Computed values

At the PBEsol level, thorium-site hafnium in ThTiB4 (Cmmm) (on 1 of 4 sublattice sites) shows a density of states within about 0.4 eV of the Fermi energy of 0.298 states/eV per atom. At the PBE level, a neutral gallium vacancy defect in MgCdGa4O8 (F-43m) (calculated in a cell of 28 atoms) (remark: doubtful) shows a total spin moment per cell of 2.999 μ_B.